Simulation summary

PBEsol predicts that W3MoO12 [P1, #1] (remark: doubtful) has a hole effective mass (harmonic mean over directions) of 1.728 m_0.
MACE-MPA-0 (machine-learned potential) gives Y2NBi [P4/nmm] (remark: without LO-TO splitting) a top zone-centre optical mode of 457 1/cm.
HSE06 gives Ca4N2HCl [R-3m] an elastic stiffness c33 of 92.09 GPa, an elastic stiffness c44 of 30.76 GPa, a VRH Poisson's ratio of 0.218, an aggregate compressional wave velocity VP of 6.481 km s⁻¹, an isotropic aggregate VS of 3.894 km s⁻¹ and a Debye temperature from elastic wave velocities of 493.4 K.
r²SCAN gives perovskite TaKO3 (+1% [110] uniaxial strain) a lowest optical-branch frequency at the BZ center (negative for an imaginary mode) of -55.47 1/cm.